Computed values

1. bixbyite In2O3 (#206), Zr_In-Zr_In pair: hybrid DFT (HSE06) binding energy of the complex (Zr_In^{+} + Zr_In^{+} ⇌ (Zr_In-Zr_In)^{2+}, positive means attraction) -0.27 eV
2. Fe2MnAl (#107), Cu at infinite dilution: DFT (r2SCAN) (remark: it replaces Mn; with a chemical potential of -0.05 eV for the replaced atom) enthalpy of dissolution of the solute from its elemental form -0.03 eV
3. alpha-NbO2 (I41/a), self-trapped hole: DFT (r2SCAN) (remark: The perfect crystal gains by a distortion that a defect or a carrier set off in another calculation, so it is probably unstable at 0 K, and these numbers are for the undistorted form) polaron stabilization energy 0.35 eV, level position above the VBM 0.79 eV, lattice deformation energy 0.44 eV
4. Tl3InS2 (#12): r2SCAN+rVV10 exfoliation energy without layer relaxation 28.5 meV/Å², centre-to-centre layer separation in the crystal 6.36 Å, minimum interlayer atom–atom distance 3.44 Å
5. Rb2ZnI4 (P21/m), (001) surface, ending in Rb over I: r2SCAN+rVV10 surface energy γ 0.33 J m⁻²
6. CuGa2AsSe2 (100) (#119), top layer CuGa2AsSe2, then CuGa2AsSe2: DFT (r2SCAN) direction-averaged surface stress (tensile positive) 0.5 N/m
7. Ca6Sb2AsP (P21/c), Fe on Ca's site, site 4e at 0.37 0.05 0.25: r2SCAN+rVV10 with HSE06 band edges FWHM at 300 K of the luminescence from electron capture by a centre of charge +1 0.30 eV
8. Au2(Se2O5)(SeO3)2 (#15), V_Au, site 4c at 0.25 0.25 0, in equilibrium with the phases into which the crystal would decompose: r2SCAN with HSE06 band edges (remark: further charges may be stable) defect formation energy ΔHD,q (q = -3, EF = EV) 9.91 eV
9. zinc-blende ZnS (F-43m), S vacancy, in the growth that favours it most: r2SCAN with HSE06 band edges defect formation energy ΔHD,q (q = +2, EF = EV) -1.13 eV, defect formation energy ΔHD,q (q = +1, EF = EV) 0.86 eV, defect formation energy ΔHD,q (q = 0, EF = EV) 2.17 eV, defect formation energy ΔHD,q (q = -1, EF = EV) 5.10 eV, defect formation energy ΔHD,q (q = -2, EF = EV) 8.14 eV, defect formation energy ΔHD,q (q = -3, EF = EV) 12.50 eV
10. ScSe2 (#12), Cl_Se, site 4i at 0.19 0 0.72: r2SCAN with HSE06 band edges donor level (+/0) above Ev 0.88 eV, donor level (+/0) below Ec 0.02 eV
11. Ga2V3O8 (010) (#64), top layer O, then V: DFT (r2SCAN) surface energy γ 1.25 J m⁻²
12. ordered ZnTe0.5Se0.5 (#115), Se_Zn: r2SCAN+rVV10 with HSE06 band edges (remark: further charges may be stable) emission bandwidth at 300 K for hole capture by a center of charge -2 0.31 eV
13. Bi2MgO4 (31-2) (#12), top layer Bi, then O, from the bulk band edges: DFT (r2SCAN) E_vac − E_CBM 2.86 eV
14. 4H-SiC (P63mc), Sc on Si's site next to a vacancy of Si: hybrid DFT (HSE06) (remark: Sc_Si–v_Si(0) can rearrange into a lower defect; the host may rearrange around Sc_Si–v_Si(0); Sc_Si–v_Si can rearrange into a lower defect; v_Si can rearrange into a lower defect) binding energy of the complex (Sc_Si^{0} + V_Si^{0} ⇌ (Sc_Si-V_Si)^{0}, positive means attraction) 0.94 eV
15. Sb2(SO4)3 (#14), Cl_O, site 4e at 0.09 0.55 0.24: r2SCAN with HSE06 band edges transition level (+/-) above Ev 2.65 eV, transition level (+/-) below Ec 2.93 eV
16. BaAs3 (C2/m), (100) surface, ending in As over 2 As: r2SCAN+rVV10 perpendicular relaxation of the outermost arsenic atoms away from the slab's central plane -0.57 Å
17. Li2PdO2 (#71), Li_Pd: hybrid DFT (HSE06) (remark: further charges may be stable) acceptor level (0/-) above Ev 0.57 eV, acceptor level (0/-) below Ec 2.63 eV
18. FeB-type HfSi (Pnma), (100) surface, ending in Hf over Si: DFT (r2SCAN) E_vac − EF 2.72 eV
19. LaInS3 (Pnma), S on In's site: r2SCAN with HSE06 band edges (remark: further charges may be stable) double donor level (2+/+) above Ev 0.18 eV, double donor level (2+/+) below Ec 1.62 eV
20. MnHfO3 (0001) (#148), top layer Mn, then 3 O, from the bulk band edges: hybrid DFT (HSE06) E_vac − E_CBM 0.67 eV
21. ordered Mg0.75Zn0.25O (#123), Cl_O, site 1d at 0.5 0.5 0.5: r2SCAN with HSE06 band edges donor level (+/0) below Ec 0.03 eV
22. Cu2HgGe0.733Sn0.267S4 (#121), configurationally random alloy: DFT (r2SCAN) ΔHf -0.38 eV atom⁻¹
23. Sr2ZnP2 (Ibam), Cr on Zn's site, in the growth that favours it most: r2SCAN+rVV10 with HSE06 band edges (remark: further charges may be stable) defect formation energy with EF halfway between the VBM and CBM 0.45 eV
24. Fe3Pd4 (31-1) (#12), top layer Fe3Pd4, then Fe3Pd4: DFT (r2SCAN) E_vac − EF 4.68 eV
25. Ba3AsN (110) (#12), top layer BaAs, then 2 Ba: r2SCAN+rVV10 surface energy γ 0.53 J m⁻²
26. zinc-blende SiGe (F-43m), B on Si's site next to interstitial O, an ordered alloy: hybrid DFT (HSE06) (remark: B_Si(-1) can rearrange into a lower defect) binding energy of the complex (B_Si^{-} + O_i^{0} ⇌ (B_Si-O_i)^{-}, positive means attraction) 0.22 eV
27. monoclinic Ga2O3, V_Ga-S_O pair: hybrid DFT (HSE06) (remark: S_O–v_Ga(+5) may not be converged; S_O–v_Ga(+3) can rearrange into a lower defect; S_O–v_Ga can rearrange into a lower defect) transition level (5+/3+) above Ev 1.42 eV, transition level (5+/3+) below Ec 2.77 eV
28. LaCr2Al20 (#227), interchange of one Al atom and one Cr atom, charge: 0: DFT (r2SCAN) formation energy of a close antisite pair 1.59 eV
29. BaTi2As2O (P4/mmm), (101) surface, ending in TiO over As: DFT (r2SCAN) E_vac − EF 2.84 eV
30. CaAcAgTe3 (P21/m), Ac vacancy: r2SCAN+rVV10 with HSE06 band edges (remark: further charges may be stable) E_ZPL (hole capture, initial charge 0) 0.76 eV, E_rel (h⁺ capture at q = 0) 0.37 eV, mean phonon energy ħω for hole capture at q = 0 11 meV, HR factor S, lower limit (h⁺ capture, charge state 0) 34.8, classical activation energy for non-radiative capture of a hole by the defect with charge 0 0.10 eV, peak photon energy emitted if hole capture by the 0 charge state is radiative 0.39 eV
31. galena (PbS), (210)-oriented surface, top layer PbS, then PbS, from the bulk band edges: r2SCAN+rVV10 ionization energy 4.39 eV [expt.: PbS (Fm-3m): ionisation energy = 5 eV (photoemission threshold)]
32. ZrS3 (#63), As_S, site 8g at 0.2 0.91 0.25: r2SCAN+rVV10 with HSE06 band edges triple donor level (3+/2+) above Ev 0.19 eV, triple donor level (3+/2+) below Ec 1.63 eV, double donor level (2+/+) above Ev 0.35 eV, double donor level (2+/+) below Ec 1.47 eV, donor level (+/0) above Ev 0.79 eV, donor level (+/0) below Ec 1.03 eV